First-principles data

PBE0-D3(BJ) gives gaseous TeCl(NEtMe) a Te-Cl distance (centre to ligand) of 2.388 Å, a Te-N distance (centre to ligand) of 1.961 Å, an intrinsic atomic orbital charge on the central Te of 0.58 e and a Bader charge on the central Te of 0.89 e.

ωB97X-D3(BJ) predicts that gaseous TeCl(OEt)⁻ (doublet, anion of: chloro(ethoxo)tellurium) has a Te-Cl distance of 2.679 Å, a Te-O distance of 2.067 Å and a Cl-Te-O angle of 175 degrees.

ωB97X-D3(BJ) predicts that gaseous TeCl(NH2)⁺ (doublet, cation of: amidochlorotellurium) has a Te-Cl distance of 2.244 Å, a Te-N distance of 1.923 Å and a Cl-Te-N angle of 96 degrees.